With r²SCAN, we obtain for a Zn atom (bonded to 4 O; 3.44 Å from the defect) at an O vacancy with one H 2.3 Å away (charge -1; as H on metal; the missing O was bonded to 2 Ga and 1 Zn; the metals nearest to the vacant site are Ga at 1.6 Å, Ga at 1.8 Å, Zn at 2.5 Å, Zn at 2.9 Å and Zn at 3.3 Å) in Ga-Zn-O in the amorphous phase (Ga:Zn at. ratio 1:5) (remark: not checked against measurements; a learned potential made the glass; metals trap two of the electrons, and in HSE06 such forms are almost never as stable as charge +1; without the cell's charged background, about 0.2 eV higher per unit of positive charge; with the core hole its sign may differ) a Zn 1s binding energy shift without final-state effects, relative to the Zn average in the defect-free film of 0.14 eV and a Zn 1s binding energy shift in the initial-state approximation, relative to the same atom without the defect of 0.11 eV. Calculations on a Zn atom (bonded to 4 O; 3.97 Å from the defect) at interstitial H (charge -1; as H on metal; nearest metals Zn at 1.6 Å, Zn at 1.7 Å, Zn at 2.4 Å, Zn at 2.5 Å and In at 3.1 Å) in amorphous In-Zn oxide (In:Zn = 1:5) with r²SCAN (remark: not checked against measurements; a learned potential made the glass; usually not the lowest form at this charge; without the cell's charged background, about 0.2 eV higher per unit of positive charge; with the core hole its sign may differ) yield a Zn 1s binding energy shift without final-state effects, relative to the Zn average in the defect-free film of 0.05 eV and a Zn 1s binding energy shift in the initial-state approximation, relative to the same atom without the defect of -0.06 eV.